DFT results

crystal, symmetry, system, method, remark, result
(110) silicon with HfO2 over an interlayer of SiO2, -, Hf atom (bonded to 6 O at 1.94 to 2.20 Å; 2.8 Å from the defect's centre; 3.1 Å into the amorphous HfO2 from the SiO2/HfO2 interface nearest the channel's lower face) at interstitial H (charge +1; 1.0 Å into the amorphous HfO2 from the SiO2/HfO2 interface nearest the channel's lower face) in a stack, r2SCAN ΔSCF on HSE06 geometries, "atoms' shifts narrowly missed their lab check; one small model of the interface; without the defect, a final state kept from drawing electrons into an empty level; a final state kept from drawing electrons into an empty level; the frozen core made Hf's shifts 21% too large in test molecules", Hf 4f BE shift vs. the same atom without the defect 0.73 eV
elementary step Al(CH3CH(CH2)CH3)3Cl* → Al(CH3CH(CH2)CH3)2Cl* + CH3CH(CH2)CH3* over the Al–Rh-terminated (110) surface of RhAl, -, -, optB88-vdW//rev-vdW-DF2, this method puts whole depositions too far uphill; an adsorbate has partly split, energy of reaction with all species adsorbed separately -0.88 eV
gas-phase dissociation Hf(NMe2)3(NEtMe)⁻ → Hf(NMe2)2(NEtMe)⁻ + NMe2, -, -, ωB97M-V//ωB97X-D3(BJ), not checked against measurements; the ion is at best metastable, energy of dissociation at 0 K 3.35 eV
atomic H adsorbed on Ir(111) precovered with 6.8 CN per nm², -, 1.03 nm² cell, rev-vdW-DF2, "the layer rearranges into a higher form than its reference, and a lower one may exist; the search may have missed a lower arrangement of the layer", net charge of the adsorbed species by Bader analysis 0.00 e; Δφ on adsorption 0.40 eV; highest harmonic vibrational frequency of the adsorbate 2124 cm-1
AlCl adsorbed on Rh(211), -, -, r2SCAN+rVV10//rev-vdW-DF2, the same calculation in rev-vdW-DF2 missed its lab check on binding energies; the slab's lower magnetic state isn't used, "G_ads (harmonic), 10 Pa, 200 °C -3.51 eV; G_ads (harmonic), 10 Pa, 300 °C -3.28 eV; G_ads (harmonic), 10 Pa, 400 °C -3.05 eV"
transition state in the aqueous cleavage of the Ge-H bond of Ge(SiH3)3-H (a cluster model of SiGe) by OH⁻, -, "3 further explicit waters, etchant at 1 mol/L, direct path with no adduct; at this point: 2 Ge-O bonds form, Ge-H breaks and H transfer", B3LYP-D4/C-PCM, -, Ge–H_LG distance (LG: leaving group) 2.223 angstrom; imaginary frequency (absolute value) 987 cm-1
gaseous ZnEt(NMe2), -, name: (dimethylamido)(ethyl)zinc, CCSD(T)//ωB97X-D3(BJ), not checked against measurements; the ion is at best metastable, adiabatic electron affinity (EA_a) -0.30 eV; VDE (anion) 0.64 eV
amorphous InGaZnO4, -, "O atom (neighbours Ga at 1.85 Å (which has 4 O), Ga at 1.95 Å (5 O), In at 2.11 Å (4 O); 2.51 Å from the defect) at an O vacancy (charge +1; the missing O was bonded to 3 In and 1 Ga; nearest metals In at 2.1 Å, In at 2.2 Å, In at 2.3 Å, Ga at 2.3 Å and Ga at 3.3 Å)", r2SCAN meta-GGA, not checked against measurements; a learned potential made the glass; it may ionize in a larger cell; this form is never the stable one in HSE06, isotropic component of the ¹⁷O hyperfine tensor -63.3 MHz; ¹⁷O hyperfine principal value (smallest in magnitude) -57.1 MHz; ¹⁷O hyperfine coupling A_yy (intermediate-magnitude principal value) -57.1 MHz; largest-magnitude principal value of the ¹⁷O hyperfine tensor -75.7 MHz
Ti-substituted HfO2 with the tetragonal P42/nmc structure and an Ti cation fraction of 6.25%, -, "in-plane lattice fixed to the polar phase's (001) plane at -1% biaxial strain, most stable orientation of this phase, one Hf30Ti2O64 special quasirandom structure", GGA-PBEsol, "not checked against measurements; the tetragonal cell is distorted, and is tetragonal only on average", shortest lattice parameter of the pseudocubic cell 4.949 angstrom; intermediate pseudocubic lattice constant 5.113 angstrom; largest of the three pseudocubic cell lengths 5.167 angstrom
wurtzite AlN, P63mc, "As on N's site, charge +1, spin 1/2, about C3v symmetry, nucleus: Al with 3 N at 1.85 to 1.86 Å and 1 As at 2.47 Å, 2.47 Å from the atom with the most spin", DD-PBE0 on HSE06 geometries, the isotropic part lacks core polarization, isotropic hyperfine parameter a for ²⁷Al -31.9 MHz; ²⁷Al dipolar hyperfine coupling b (A_∥ = a_iso + 2b) 8.79 MHz
bixbyite indium oxide, -, "Mg_i migration, path: the lowest for long-range travel, charge +2", r2SCAN meta-GGA, a rival form or path lies close; it may have changed its form; not checked against measurements, "E_m at -2% biaxial (001) in-plane strain, most favourable orientation 1.123 eV; E_m at +2% biaxial (001) in-plane strain, most favourable orientation 0.791 eV"
"W_Si in TiSi2(111) (C54 phase, Si termination, depth 3.1 Å)", -, lattice parameters a < b < c, RPBE on rescaled rev-vdW-DF2 geometries, the same calculation in rev-vdW-DF2 missed its lab check on pure metals; the clean surface is partly reconstructed, "substitutional formation energy E_form (W supplied by solid tungsten, Si removed to solid silicon) 1.37 eV; seg. energy (ref. like site at depth 4.4 Å, negative favors this site) -0.52 eV"